According to r²SCAN+rVV10, Rb₂Cd₂Se₂S (No. 12) has a V/N of 30.7 Å^3/atom.

According to DFT-r2SCAN, Zr4C3P (R-3m) has a V/N of 14.4 Å^3/atom.